DFT results

An O atom (bonded to 3 In; 3.13 Å from the defect) at an O vacancy (charge +2; the missing O was bonded to 3 In; nearest metals In at 2.1 Å, In at 2.2 Å, In at 2.4 Å, In at 2.8 Å and In at 3.3 Å) in In<sub>2</sub>O<sub>3</sub> (amorphous) was studied in HSE06 on r2SCAN geometries (remark: such values missed their lab check; a learned potential made the glass), where its C_Q (e²qQ/h) of ¹⁷O equals 6.95 MHz.
Within HSE06 on r2SCAN geometries, an O atom (bonded to 1 In, 1 Ga and 1 Zn; 2.98 Å from the defect) at interstitial H (charge -1; as H on metal; nearest metals Ga at 1.7 Å, Zn at 1.7 Å, Zn at 2.7 Å, Ga at 3.3 Å and Ga at 3.3 Å) in amorphous InGaZnO4 (remark: such values missed their lab check; a learned potential made the glass; usually not the lowest form at this charge; includes a lasting rearrangement of the glass) is found to have a C_Q (e²qQ/h) of ¹⁷O of 5.20 MHz.
Within DFT-r2SCAN, an O atom (bonded to 1 In, 1 Ga and 1 Zn; 3.05 Å from the defect) at an O vacancy with one H 6.0 Å away (charge -1; as H on metal; the missing O was bonded to 1 In and 2 Ga; the metals nearest to the vacant site are In at 2.0 Å, Zn at 2.3 Å, Ga at 2.5 Å, Ga at 3.0 Å and In at 3.1 Å) in amorphous In-Ga-Zn-O (In:Ga:Zn = 2:3:1) (remark: such values missed their lab check; a learned potential made the glass; it may ionize in a larger cell; metals trap two of the electrons, and in HSE06 such forms are almost never as stable as charge +1) is found to have a C_Q (e²qQ/h) of ¹⁷O of 4.22 MHz and an asymmetry η<sub>Q</sub> of the quadrupole coupling tensor of 0.37.
Within LAK on r2SCAN geometries, an O atom (bonded to 1 Ga and 2 Zn; to 1 Ga and 3 Zn without the defect; 3.28 Å from the defect) at an O vacancy (charge +2; the missing O was bonded to 2 Ga and 2 Zn; nearest metals Ga at 1.9 Å, Zn at 2.2 Å, Zn at 2.3 Å, Ga at 3.3 Å and Zn at 3.6 Å) in amorphous Ga-Zn-O with Ga:Zn = 1:1 (remark: such values missed their lab check; a learned potential made the glass; includes a lasting rearrangement of the glass; the sign means little, as η is near 1) is found to have a C_Q (e²qQ/h) of ¹⁷O of -3.71 MHz.